YSe (space group Fm-3m), on the lattice of YS; LDA; N(E) within ~0.2 eV of EF 0.388 states/eV per atom; average Fermi velocity 10.39 10⁵ m/s; polycrystalline shear modulus in the Voigt-Reuss-Hill approximation 55.97 GPa; VRH-averaged elastic modulus E 150.3 GPa; elastic constant C11 407.2 GPa; elastic constant C12 35.45 GPa
MoCoNiCu (space group I-4m2), +0.75% shear strain between [110] and [001]; LDA; N(E) within ~0.2 eV of EF 0.804 states/eV per atom; average Fermi velocity 2.768 10⁵ m/s
K2AgCoF6 (space group Fm-3m), +0.5% biaxial strain in the (001) plane; GGA-PBEsol (remark: doubtful: the cell may not be fully relaxed); N(E) within ~0.2 eV of EF 0.967 states/eV per atom; spin polarization ratio near the Fermi energy -71.56 %; maximum atom-resolved spin moment 2.734 μB
iron silicide (FeSi) (space group P6/mmm, hexagonal); LDA; N(E) within ~0.2 eV of EF 0.700 states/eV per atom; spin polarization ratio near the Fermi energy -61.43 %; maximum atom-resolved spin moment 1.206 μB
ZrVWC2 (space group R3m); RPBE; N(E) within ~0.2 eV of EF 0.329 states/eV per atom
In (space group I-43d, cubic); LDA; N(E) within ~0.2 eV of EF 0.469 states/eV per atom
Pb2SbVO6 (space group Pmm2); revPBE; N(E) within ~0.2 eV of EF 0.291 states/eV per atom; spin polarization ratio near the Fermi energy 81.16 %; maximum atom-resolved spin moment 1.152 μB
Ga3AlN2As2 (space group Cmm2, orthorhombic), cell parameters taken from Ga3AlN2P2; LDA; N(E) within ~0.2 eV of EF 0.135 states/eV per atom
zirconium aluminum carbide (Zr5Al2C3) (space group R-3m, rhombohedral), biaxially strained by -0.8% in the (11-20) plane; GGA-PBEsol; N(E) within ~0.2 eV of EF 0.310 states/eV per atom; strain energy 2.013 meV atom⁻¹; average in-plane stress (tensile positive) -2.537 GPa
intermetallic Fe3CoMnNi (space group P4mm, tetragonal); GGA-PBE (remark: doubtful); N(E) within ~0.2 eV of EF 1.115 states/eV per atom; spin polarization ratio near the Fermi energy 9.96 %; maximum atom-resolved spin moment 2.224 μB
copper gallium silicide (CuGaSi) (space group F-43m, cubic); r²SCAN; N(E) within ~0.2 eV of EF 0.236 states/eV per atom; average Fermi velocity 9.055 10⁵ m/s
strontium hafnium niobium oxide (Sr2HfNbO6) (space group P4/mmm, tetragonal); GGA-PBEsol; N(E) within ~0.2 eV of EF 0.225 states/eV per atom